[r2SCAN] ScMgIr2Ga2 in P-3m1: incompressibility = 120 GPa
[r2SCAN] orthorhombic SrNiZr₂N₄ in No. 63: Drude plasma frequency = 1.79 eV, RMS Fermi velocity = 3.47 ×10⁵ m/s, product of electrical resistivity ρ and carrier mean free path λ = 53.9 ×10⁻¹⁶ Ω m², ωp,min = 0.24 eV, largest intraband plasma frequency = 2.80 eV, ρ0λ along the best axis = 22.2 ×10⁻¹⁶ Ω m²
[r²SCAN+U] monoclinic Fe₂Ta₂O₇ in No. 12: d ln μ/d ln V of the magnetic moment μ = 0.05, inverse volume compressibility = 84.7 GPa
[r2SCAN] orthorhombic IrZnIn in No. 47: average net Bader charge per Ir atom = -1.06 e, average net Bader charge per Zn atom = 0.42 e, average net Bader charge per In atom = 0.64 e
[r²SCAN+rVV10 shifted to the HSE06 gap] orthorhombic Rb₂KPdO₂ in No. 58: calculated E_onset − Eg = 0.06 eV, absorption threshold for vertical transitions at α = 10 μm⁻¹ = 1.93 eV, absorption coefficient at 589 nm from direct transitions = 0.00 per μm, maximum theoretical PV efficiency for a 0.5-micrometer-thick absorber (direct absorption only) = 10.2 %
[HSE06] tetragonal Li₂AgSbSe₄ in No. 82: calculated minimum direct band gap = 1.79 eV, calculated fundamental gap including spin–orbit effects = 1.69 eV, calculated direct band gap with SOC = 1.69 eV
[r²SCAN+rVV10] Sr2NAt in R-3m: E_hull = 0.0 meV/atom, mass density = 5.99 g/cm3, spin-orbit-corrected formation energy per atom = -1.159 eV/atom
[r²SCAN+rVV10] monoclinic Ba₅Sb₂O₂ in No. 12: average net Bader charge per Ba atom = 1.33 e, average net Bader charge per Sb atom = -1.85 e, average net Bader charge per O atom = -1.47 e
[r2SCAN] Y4HfZn5 in P4/mmm: shortest Hf–Zn bond length = 2.87 Å, shortest Y–Zn bond length = 3.06 Å
[r2SCAN] Cu2Ag7 in I4/mmm: volume = 16.0 A^3/atom
[r2SCAN] trigonal Ba₃Y₂WO₉ in No. 164: average net Bader charge per Ba atom = 1.59 e, average net Bader charge per Y atom = 2.19 e, average net Bader charge per W atom = 3.15 e, average net Bader charge per O atom = -1.37 e
[r2SCAN] cubic VMnFeIr in No. 216: ΔHf = -0.28 eV/atom